Computed values

We ran GW (G0W0@HSE06) on SnHgCu₂TeS₃ (No. 8) and found that its calculated band gap is 0.67 eV.
We ran r2SCAN with HSE06 band edges on Na incorporated on the Ba sublattice in PbCl2-type BaF₂ (under the most favorable growth conditions for the defect) (remark: further charges may be stable) and found that its formation energy with Fermi level in mid gap is -1.50 eV.